Simulation summary

formula	space group	case	theory	remark	electron affinity [eV]	observed
In5P3Sb2(100) slab	No. 5	9.7 Å thick layer	r2SCAN+D3(BJ)	-	3.33	-
wurtzite CdSe	P63mc	(10-10) surface, 11.2 Å film	HSE06@PBE	-	4.34	CdSe (wurtzite, P63mc): electron affinity = 4.95 eV (300 K)
CsCdAs(100) slab	No. 129	9.2 Å thick layer	r²SCAN	-	2.18	-
HgZn4S3Te2(010) slab	No. 8	6.1 Å thick layer	r²SCAN	-	3.71	-
Rb2LiCrI6(10-10) slab	No. 164	20.5 Å thick layer	HSE	-	3.85	-
PtSnSe	-	(100) film, approximately 9 Å thick, with Ge on the outermost Sn sites	GGA-PBEsol	-	4.76	-
ZrTiO4(001) slab	No. 12	21.7 Å thick layer	HSE	-	3.13	-
HfZr2Se2Te4	No. 8	sheet, 1 monolayer	r2SCAN+D3(BJ)	-	4.88	-
RbSb(100) slab	No. 19	10.8 Å thick layer	r²SCAN	-	2.92	-
Sr2SbBr(11-20) slab	No. 166	11.9 Å thick layer	LAK	-	2.79	-
KTlI2(11-20) slab	No. 166	12.3 Å thick layer	mTASK	-	0.41	-
Ga3Al2P5(100) slab	No. 5	17.2 Å thick layer	GGA-PBEsol	-	3.92	-
TlPtAsO6(11-20) slab	No. 149	10.2 Å thick layer	HSE	-	6.36	-
CaH2PbO2Br2(010) slab	No. 8	5.8 Å thick layer	r2SCAN+rVV10	-	3.09	-
RbNa2NiO2(100) slab	No. 139	6.9 Å thick layer	HSE	-	1.61	-
MnBiS2Br(100) slab	No. 12	6.2 Å thick layer	r2SCAN+rVV10	not the ground state	3.96	-
HfAs(001) slab	No. 63	4.4 Å thick layer	HSE	doubtful	3.92	-
Sr2AsI(11-20) slab	No. 166	9.1 Å thick layer	HISS	-	2.14	-
Cd3S2Te(10-10) slab	No. 186	7.4 Å thick layer	LDA	-	4.50	-
Cs3NaTe4	Immm	(010) surface, 6.5 Å film	HSE	-	1.55	-
RbZnInAs2(100) slab	No. 12	13.5 Å thick layer	r²SCAN	-	3.21	-
Pb4CdS5(100) slab	No. 71	4.1 Å thick layer	HSE	doubtful: the cells may differ in a second way, such as a distortion that only some of them made, so their differences needn't come from the stated change	2.86	-
CdSbI	P21/m	sheet, 1 layer	TASK	-	4.44	-
YInSe3(11-20) slab	No. 161	14.1 Å thick layer	GGA-PBEsol	-	4.86	-